According to GGA-PBEsol, the point defect Zr_i[0] in Na2MnZrSe4 [No. 10] (32-atom supercell) (remark: not the ground state; doubtful: the moment doesn't fit the electron count, so bands are partly filled on this k-mesh) has a density of states within about 0.4 eV of the Fermi energy of 0.295 states/eV per atom, a spin polarization around the Fermi energy of -25.27 %, a net spin magnetic moment per cell of 16.5 μB and a maximum local spin moment of 4.255 μB.
At the GGA-PBEsol level, Sr3Mn2O7 [I4/mmm] (remark: not the ground state) shows a density of states within about 0.4 eV of the Fermi energy of 0.310 states/eV per atom, a spin polarization around the Fermi energy of 89.86 % and a maximum local spin moment of 2.423 μB.
According to GGA-PBEsol, the point defect Pt_Ni (site 1 of 3) in Zr8Ni3Au [No. 21] (1 in every 9 substituted) has a density of states within about 0.4 eV of the Fermi energy of 1.160 states/eV per atom.
At the r²SCAN level, V3W5 [No. 123] shows a density of states within about 0.4 eV of the Fermi energy of 0.592 states/eV per atom.
According to r²SCAN, the point defect C_N in MgLa4N [No. 2] (1 in every 6 substituted) has a density of states within about 0.4 eV of the Fermi energy of 0.999 states/eV per atom.
At the HSE level, Mg substituting for Zn in V7Zn [R-3m] (1 in 4) shows a density of states within about 0.4 eV of the Fermi energy of 0.754 states/eV per atom.
According to HSE, a neutral In-on-Bi antisite in MgInBi [Pnma] (24-atom cell) has a density of states within about 0.4 eV of the Fermi energy of 0.283 states/eV per atom.
At the r²SCAN+SOC level, the point defect V_Ge[0] in La2InGe [No. 38] (28-atom supercell) shows a density of states within about 0.4 eV of the Fermi energy of 0.925 states/eV per atom.
At the GGA-PBEsol level, the point defect Sn_Ti in TiAl2 [No. 141] (1 in every 8 substituted) shows a density of states within about 0.4 eV of the Fermi energy of 0.531 states/eV per atom.
According to BEEF-vdW, the point defect Sc_Sr in infinite-layer SrCuO2 [No. 123] (1 in every 8 substituted) has a density of states within about 0.4 eV of the Fermi energy of 0.178 states/eV per atom.
According to r²SCAN+SOC, Zn substituting for Pt (next to 3 Ga, 4 Pt and 4 Y) in Y2Pt4InGa [P-3m1] (6.25% Zn) has a density of states within about 0.4 eV of the Fermi energy of 0.468 states/eV per atom.
At the rev-vdW-DF2 level, the point defect Sb_Sn in NbMoSn4 [No. 140] (1 in every 16 substituted) shows a density of states within about 0.4 eV of the Fermi energy of 0.585 states/eV per atom.
At the HSE level, UOs2Si2 [No. 12] shows a density of states within about 0.4 eV of the Fermi energy of 0.335 states/eV per atom and a maximum local spin moment of 1.918 μB.
At the GGA-PBEsol level, I substituting for Te in Pt2Te [P63/mmc] (1 in 8) shows a density of states within about 0.4 eV of the Fermi energy of 0.486 states/eV per atom.
According to r²SCAN, the point defect Cd_Zn (4-fold site) in Y2AgZn3Ga4 [No. 115] (1 in every 12 substituted) has a density of states within about 0.4 eV of the Fermi energy of 0.325 states/eV per atom.
At the AM05 level, C substituting for N in ZrTiN [Pmmn] (1 in 8) shows a density of states within about 0.4 eV of the Fermi energy of 0.704 states/eV per atom.
According to r²SCAN, the point defect Pb_Pd (next to 10 Pd and 4 Te) in Pd13Te3 [No. 227] (1 in every 26 substituted) has a density of states within about 0.4 eV of the Fermi energy of 0.572 states/eV per atom.
According to DFT-LDA, the point defect O_N in Sc3SnN2 [No. 194] (1 in every 12 substituted) has a density of states within about 0.4 eV of the Fermi energy of 0.268 states/eV per atom.
At the DFT-LDA level, HfTaB4 [No. 191] shows a density of states within about 0.4 eV of the Fermi energy of 0.230 states/eV per atom.
According to r²SCAN, NbMoCo2Si2 [No. 31] has a density of states within about 0.4 eV of the Fermi energy of 0.569 states/eV per atom and an energy of mixing ΔE_mix (reference states: NbCoSi and MoCoSi, both in space group Pnma) of -5.751 meV/atom.
According to rVV10, the point defect S_Se (site 3 of 3) in ZrMoSe3Te [No. 156] (1 in every 12 substituted) has a density of states within about 0.4 eV of the Fermi energy of 0.468 states/eV per atom.
According to MS-B86bl, TaTi4Nb4 [No. 42] has a density of states within about 0.4 eV of the Fermi energy of 1.556 states/eV per atom.
According to GGA-PBEsol, the point defect O_N (next to 6 Ta) in Ta2Nb4C3N3 [No. 164] (1 in every 12 substituted) has a density of states within about 0.4 eV of the Fermi energy of 0.343 states/eV per atom.
At the rev-vdW-DF2 level, Fe2STe [P4mm] shows a density of states within about 0.4 eV of the Fermi energy of 0.852 states/eV per atom.
At the optB86b-vdW level, the point defect Pb_Ga in URhGa [No. 189] (16.7% Pb-doped) shows a density of states within about 0.4 eV of the Fermi energy of 1.697 states/eV per atom, a spin polarization around the Fermi energy of 56.00 %, a net spin magnetic moment per cell of 10.06 μB and a maximum local spin moment of 1.680 μB.
At the GFN1-xTB (tight binding) level, TaW4S9Te [No. 160] shows a density of states within about 0.4 eV of the Fermi energy of 0.289 states/eV per atom.
According to optB88-vdW, the point defect Mn_Ru in Ru2Ir3Zn [No. 123] (25% Mn-doped) has a density of states within about 0.4 eV of the Fermi energy of 0.815 states/eV per atom, a spin polarization around the Fermi energy of 8.06 %, a net spin magnetic moment per cell of 1.239 μB and a maximum local spin moment of 1.752 μB.
According to DFT-LDA, the point defect V_Ag[0] (site 2 of 2) in RbAgBr3 [No. 87] (30-atom supercell) has a density of states within about 0.4 eV of the Fermi energy of 0.464 states/eV per atom.
According to HSE, the point defect Ba_Sr (9-fold site) in Sr4Nb3O10 [No. 139] (1 in every 8 substituted) has a density of states within about 0.4 eV of the Fermi energy of 0.182 states/eV per atom.
According to GGA-PBEsol, Sc5IrPt4 [No. 123] has a density of states within about 0.4 eV of the Fermi energy of 0.620 states/eV per atom.
According to r²SCAN, Pt3TeS2Se3 [No. 156] (remark: doubtful) has a density of states within about 0.4 eV of the Fermi energy of 0.211 states/eV per atom.
At the HISS level, Ba5SbP2 [No. 69] shows a density of states within about 0.4 eV of the Fermi energy of 0.410 states/eV per atom.